compound; space group; case; theory; remark; result; lab value
zirconium titanium aluminum silicide (Zr3Ti3Al2Si); P-62m; -; r²SCAN; -; "density ρ 4.936 g/cm^3; mean distance to the closest neighbouring atom 2.730 Å; unit cell dimension a 7.341 Å; lattice parameter c 3.600 Å; mean Al-site bond distance (CN = 9) 2.856 Å"; -
Zr2RuRh intermetallic; Fm-3m; -; r²SCAN; -; "density ρ 9.177 g/cm^3; mean distance to the closest neighbouring atom 2.832 Å; unit cell dimension a 6.540 Å; mean Zr-site bond distance (CN = 8) 2.832 Å"; -
silver indium telluride (AgInTe2); P3m1; -; r²SCAN; -; "density ρ 5.768 g/cm^3; mean distance to the closest neighbouring atom 2.775 Å; unit cell dimension a 4.604 Å; lattice parameter c 7.495 Å; mean Te-site bond distance (CN = 4) 2.827 Å"; AgInTe2 (chalcopyrite, I-42d): density = 6.12 g/cm³ (X-ray)
ZrPtSn intermetallic; F-43m; -1.5% uniaxial strain along [001]; r²SCAN; -; "density ρ 10.41 g/cm^3; mean distance to the closest neighbouring atom 2.758 Å; shortest Zr nearest-neighbour distance 2.758 Å; longest Zr bond length in the first coordination shell 2.758 Å; strain averaged over the two transverse directions 0.482 %"; -
Mg2Hg4Te3Se3; P1; -; HSE06; -; "density ρ 6.453 g/cm^3; mean distance to the closest neighbouring atom 2.666 Å; unit cell dimension a 7.730 Å; b 7.731 Å; lattice parameter c 7.736 Å; Te–neighbour distance averaged over the 4 closest atoms 2.805 Å"; -
calcium lithium arsenide (CaLi2As2); P-3m1; -; r²SCAN; -; "density ρ 3.196 g/cm^3; mean distance to the closest neighbouring atom 2.657 Å; unit cell dimension a 3.961 Å; lattice parameter c 7.792 Å; mean Li-site bond distance (CN = 4) 2.591 Å"; -
zinc bismuth chloride (ZnBiCl); Cmcm; -; r²SCAN+D3(BJ); -; "density ρ 6.126 g/cm^3; mean distance to the closest neighbouring atom 2.490 Å; unit cell dimension a 4.860 Å; b 16.77 Å; lattice parameter c 4.122 Å; mean Cl-site bond distance (CN = 2) 2.385 Å"; -
calcium scandium tantalum oxide (Ca2ScTaO6); I4/m; -; PBEsol; -; "density ρ 5.475 g/cm^3; mean distance to the closest neighbouring atom 2.075 Å; unit cell dimension a 5.515 Å; lattice parameter c 8.020 Å; mean Ca-site bond distance (CN = 8) 2.598 Å"; -
cesium magnesium bromide (CsMgBr3); P63/mmc; -; HSE06; -; "density ρ 3.856 g/cm^3; mean distance to the closest neighbouring atom 2.914 Å; unit cell dimension a 7.761 Å; lattice parameter c 6.554 Å; mean Br-site bond distance (CN = 2) 2.672 Å"; -
lead zinc selenide (Pb3ZnSe4); P4/mmm; -; r²SCAN; -; "density ρ 7.602 g/cm^3; mean distance to the closest neighbouring atom 2.775 Å; unit cell dimension a 4.294 Å; lattice parameter c 11.88 Å; mean Zn-site bond distance (CN = 6) 2.880 Å"; -
Cs2Mg2SbBi; P4mm; -; r²SCAN; -; "density ρ 4.742 g/cm^3; mean distance to the closest neighbouring atom 3.265 Å; unit cell dimension a 4.986 Å; lattice parameter c 9.089 Å; mean Cs-site bond distance (CN = 13) 4.128 Å"; -
L12 TaRh3; -; -3.6% uniaxial strain along [110]; r²SCAN; -; "density ρ 14.37 g/cm^3; mean distance to the closest neighbouring atom 2.634 Å; shortest Rh nearest-neighbour distance 2.634 Å; longest Rh bond length in the first coordination shell 2.740 Å; strain averaged over the two transverse directions 0.893 %"; -
VFe4AlPb2 intermetallic; R-3m; -; r²SCAN; -; "density ρ 10.86 g/cm^3; mean distance to the closest neighbouring atom 2.592 Å; unit cell dimension a 4.248 Å; lattice parameter c 21.01 Å; mean Pb-site bond distance (CN = 8) 2.610 Å"; -
bismuth bromide (BiBr3); C2/m; -; r²SCAN+rVV10; -; "density ρ 5.282 g/cm^3; mean distance to the closest neighbouring atom 2.873 Å; unit cell dimension a 7.135 Å; b 12.34 Å; lattice parameter c 6.825 Å; conventional unit-cell parameter β 110.2 °"; BiBr3 (P21/c): density = 5720 kg/m³ (298 K)
ZnBiS2I; C2/m; -; HSE06; -; "density ρ 6.123 g/cm^3; mean distance to the closest neighbouring atom 2.562 Å; unit cell dimension a 13.10 Å; b 4.007 Å; lattice parameter c 9.628 Å; conventional unit-cell parameter β 92.24 °"; -
CaZnOS; P63mc; -; r²SCAN; -; "density ρ 3.693 g/cm^3; mean distance to the closest neighbouring atom 2.106 Å; unit cell dimension a 3.750 Å; lattice parameter c 11.34 Å; average Zn-site bond length (first coordination sphere) 1.898 Å"; density = 3.66 g/cm³ (hexagonal, calculated from lattice parameters), a = 3.755 Å (hexagonal)
lanthanum vanadium oxide (LaVO4); I41/a; started as C2/c; r²SCAN; -; "density ρ 5.221 g/cm^3; mean distance to the closest neighbouring atom 1.855 Å; unit cell dimension a 5.203 Å; lattice parameter c 11.93 Å; shortest V nearest-neighbor distance 1.723 Å"; -
HfMnCuRh; F-43m; -; r²SCAN; -; "density ρ 10.71 g/cm^3; mean distance to the closest neighbouring atom 2.721 Å; unit cell dimension a 6.283 Å; mean Cu-site bond distance (CN = 8) 2.721 Å"; -
MoGeSi; F222; -; r²SCAN; -; "density ρ 7.657 g/cm^3; mean distance to the closest neighbouring atom 2.574 Å; unit cell dimension a 4.687 Å; b 8.298 Å; lattice parameter c 8.773 Å; mean Mo-site bond distance (CN = 10) 2.677 Å"; -
LaGd2In intermetallic; P4/mmm; -; PBEsol; not the ground state; "density ρ 8.071 g/cm^3; mean distance to the closest neighbouring atom 3.329 Å; unit cell dimension a 3.593 Å; lattice parameter c 9.058 Å; mean Gd-site bond distance (CN = 13) 3.514 Å"; -
IrCo2Si3; P4/mmm; -; PBEsol; -; "density ρ 9.653 g/cm^3; mean distance to the closest neighbouring atom 2.413 Å; unit cell dimension a 2.804 Å; mean Ir-site bond distance (CN = 14) 2.695 Å"; -
Te2P2Se; R-3m; -; HSE06+D3; -; "density ρ 5.574 g/cm^3; mean distance to the closest neighbouring atom 2.674 Å; unit cell dimension a 3.776 Å; lattice parameter c 28.68 Å; mean P-site bond distance (CN = 6) 2.679 Å"; -
LaCu4In2 intermetallic; I4/mmm; -; r²SCAN; -; "density ρ 8.303 g/cm^3; mean distance to the closest neighbouring atom 2.612 Å; unit cell dimension a 6.658 Å; lattice parameter c 5.619 Å; mean Cu-site bond distance (CN = 9) 2.809 Å"; -
In4NP3; P-4m2; -; r²SCAN; -; "density ρ 5.154 g/cm^3; mean distance to the closest neighbouring atom 2.430 Å; unit cell dimension a 4.032 Å; lattice parameter c 11.22 Å; mean In-site bond distance (CN = 4) 2.462 Å"; -